Q: What does HSE06 give for a (10-10)-oriented surface of Nb4V2Mo3 (space group P-3m1) (3.9 Å film) (remark: doubtful: it includes the strain energy of another functional's geometry)?
A: The surface energy σ is 2.84 J/m^2.

Q: What does r2SCAN+rVV10 give for a (0001)-oriented surface of Ta4Mo (space group R-3m) (14.1 Å film) (remark: doubtful: it includes the strain energy of another functional's geometry)?
A: The surface energy σ is 3.78 J/m^2.

Task: estimate the r2SCAN result for the (100) surface of La2Pd2Sn (space group P4/mbm) (11.7 Å film).
Answer: surface energy σ 1.18 J/m^2

Q: What does r2SCAN give for a (100)-oriented surface of BaSbO2Cl (space group Cmcm) (5.8 Å film)?
A: The surface energy σ is 0.71 J/m^2.